Calculated properties

Task: estimate the PBEsol result for LaAuCuGa2 (space group P4/nmm) (+0.5% biaxial strain in the (001) plane).
Answer: atomic volume 19 Å³ per atom